Within DFT-PBEsol, diffusion of the pair of substitutional Al and a vacancy on Ni sites along the (110) twin boundary in MnP-type NiSi (remark: not checked against measurements) is found to have a point-defect segregation energy from bulk NiSi (negative if exothermic) of -1.02 eV.
Within rev-vdW-DF2, an ordered monolayer of the amine C12H27N (R-NH2 → RNH2*, R = dodecyl) on bare Al(111) (4.84 molecules per nm², 1 per cell) (remark: not checked against measurements) is found to have a substrate workfunction (WF) before SAM deposition of 4.32 eV.